| Formula | Theory | Remark | Result |
|---|---|---|---|
| Rh(111) slab with adsorbed atomic O | rev-vdW-DF2 | - | net QTAIM charge on the adsorbate -0.74 e; work function shift on adsorption at 1 adsorbate per 1.01 nm² 0.12 eV; maximum harmonic vibrational wavenumber of the adsorbate 482 1/cm |
| gas-phase dissociation SbMe2(NCO)⁺ → SbMe(NCO)⁺ + CH3 | ωB97M-V//ωB97X-D3(BJ) | not checked against measurements | 0 K dissociation energy 1.73 eV |